Calculated properties

Compound; Symmetry; Theory; Result; experiment
Cl2O2Sr2Zn; I4/mmm, No. 139; r2SCAN+rVV10; "DOS effective mass of electrons mde 0.45 mₑ; smallest principal value of the conduction-band effective mass tensor 0.34 mₑ; electron effective mass in the heaviest direction 0.96 mₑ; CB to CB+1 separation ΔE at the CBM k-point 1.23 eV; density of states effective mass of holes mdh 1.96 mₑ; smallest principal effective mass of holes 0.49 mₑ"; -
RbNaSiO3; Cc; r2SCAN meta-GGA; volume per atom 15.1 A^3/atom; -
BaPtZn4; P-6m2, No. 187; r2SCAN+rVV10; "mass per unit volume 8.51 g cm⁻³; energy above the convex hull of competing phases 90 meV atom⁻¹; cohesive energy Ec 2.87 eV per atom; DOS at EF 0.44 per eV per atom"; -
Cd2NbS2; R3m, No. 160; r2SCAN+rVV10; ΔEf -0.79 eV per atom; -
AgGaSnSe4; I-4; r2SCAN+rVV10; ΔEf -0.47 eV per atom; -
Au3Rb; P-62m, No. 189; r2SCAN meta-GGA; "lowest plasma frequency ωp along any direction 2.48 eV; highest Drude plasma frequency along any direction 7.70 eV; rms Fermi velocity 13.56 10⁵ m/s; ρλ figure of merit 16.5 10⁻¹⁶ Ω m²; ρ0λ along the optimal transport axis 11.9 10⁻¹⁶ Ω m²; resistivity scaling figure of merit ρ0 × λ (worst axis) 68.3 10⁻¹⁶ Ω m²"; -
CsNaPO3F; P21/m; r2SCAN meta-GGA; ΔEf -2.57 eV per atom; -
LiAlS2; Pna21; r2SCAN meta-GGA; "mass per unit volume 2.05 g cm⁻³; energy above the convex hull of competing phases -89 meV atom⁻¹; cohesive energy Ec 4.24 eV per atom"; -
B6Na5O12Rb; C2, No. 5; r2SCAN meta-GGA; "clamped-ion dielectric permittivity ε(∞) 2.36; wavenumber of the softest optical phonon 17 cm⁻¹; maximum phonon frequency ω_max at Γ (with NAC) 1574 cm⁻¹"; -
BiCuOSe; P4/nmm, No. 129; HSE06 hybrid DFT; volume per atom 17.3 A^3/atom; -
Ir7Rh; Fm-3m, No. 225; r2SCAN meta-GGA; magnetization M 0.00 Bohr magnetons per atom; -
Ba5Ge2Hg; I4/mcm, No. 140; r2SCAN meta-GGA; "mass per unit volume 5.29 g cm⁻³; cohesive energy Ec 2.86 eV per atom"; -
ClO4PSn2; Ama2, No. 40; r2SCAN meta-GGA; ΔEf -1.84 eV per atom; -
Sr2Pd3Pt; R-3m; r2SCAN meta-GGA; volume per atom 20.1 A^3/atom; -
PtSSi; P213, No. 198; r2SCAN meta-GGA; "mass per unit volume 8.65 g cm⁻³; energy above the convex hull of competing phases 36 meV atom⁻¹; cohesive energy Ec 5.23 eV per atom"; -
Na2BaSbH; P4/mmm; r2SCAN+rVV10; magnetization M 0.00 Bohr magnetons per atom; -
Cs2SbCl6; I41/amd; a calculation of effective masses (r2SCAN on HSE06's structure, without spin-orbit coupling); "avg. mh* 3.06 mₑ; DOS effective mass of electrons mde 9.59 mₑ; smallest principal value of the conduction-band effective mass tensor 8.64 mₑ; electron effective mass in the heaviest direction 37.28 mₑ; CB to CB+1 separation ΔE at the CBM k-point 0.12 eV; density of states effective mass of holes mdh 2.94 mₑ"; -
Hg2Pb; Cmmm, No. 65; r2SCAN meta-GGA; ΔEf 0.05 eV per atom; -
ClFITl; P21/m, No. 11; rev-vdW-DF2; magnetization M 0.00 Bohr magnetons per atom; -
KNaTe; Pnma; HSE06+D3; magnetization M 0.00 Bohr magnetons per atom; -
Br2Cl5Cs3Pb2; I4/mmm, No. 139; r2SCAN+rVV10; ΔEf -1.81 eV per atom; -
CaIn4MgSn2; P4/mmm, No. 123; r2SCAN meta-GGA; "integrated solar absorptance A_sol of an optically flat surface 16 %; −ε1/ε2 at 532 nm 1.52; R at 532 nm 80 %; daylight transmittance at a film thickness of 10 nm 19 %; absolute reflectance anisotropy between polarizations at 532 nm 5 points"; -
Al2Rh3Zn; P4/mmm, No. 123; r2SCAN meta-GGA; ΔEf -0.98 eV per atom; -
GaAcO3; R-3c; r2SCAN meta-GGA; "Fröhlich polaron coupling constant αe of conduction-band electrons 1.56; electron Fröhlich polaron binding energy E_pol 102.2 meV; Fröhlich αh 3.47; large hole polaron binding energy 234.3 meV; electronic dielectric constant used for the polaron calculation 4.49; static relative permittivity εs entering the polaron model 29.7"; -
Ba3C3CoN3; R-3c, No. 167; r2SCAN meta-GGA; "mass per unit volume 4.40 g cm⁻³; energy above the convex hull of competing phases 88 meV atom⁻¹; cohesive energy Ec 5.45 eV per atom"; -
LBO (LiB3O5); Pna21; r2SCAN meta-GGA; ΔEf -2.59 eV per atom; formation enthalpy -1113.7 kcal/mol for Li2B6O10 (polycrystal, 298 K, solution calorimetry)
ordered In0.25Al0.75As; P-43m, No. 215; GW (G0W0@r2SCAN); computed VBM–CBM gap 2.43 eV; -
I2NaSbSr; P4/nmm, No. 129; r2SCAN+rVV10; ΔEf -1.43 eV per atom; -
RuSeSn; Pmn21, No. 31; r2SCAN+rVV10; magnetization M 0.00 Bohr magnetons per atom; -
CdSnY; I4/mmm, No. 139; DFT (PBEsol); 300 K nanowire resistivity for a square cross section 8 nm on a side 34.6 μΩ-cm; -
Zr(SCN)2S; P-1; a learned potential, harmonic, on a structure that the potential relaxed and DFT didn't; "lowest Γ-point optical phonon frequency from a machine-learned potential (negative if imaginary) 52 cm⁻¹; highest Γ-point phonon frequency without LO-TO splitting (machine-learning potential) 2125 cm⁻¹; lowest phonon frequency at cell-doubling wavevectors from a machine-learning potential (negative if imaginary) 22 cm⁻¹; largest imaginary phonon frequency from a machine-learning potential (given as negative, 0 if none) 0 cm⁻¹; MLIP maximum phonon frequency 2165 cm⁻¹; average vibrational frequency calculated with a machine-learned force field 442 cm⁻¹"; -
NaBi; P4/mmm; r2SCAN, from the optical spectrum; free-carrier plasma frequency ωp 7.53 eV; -